crystal, symmetry, system, theory, result
sulvanite-type copper tantalum telluride, -, -, PET-OMat-S+D3(BJ) (machine-learned potential), energy of formation -0.17 eV/atom
GaAl3N3P, P3m1, "(11-20) surface, 4.9 Å film", MACE-MPA-0 (machine-learned potential), surface energy 1.26 J/m2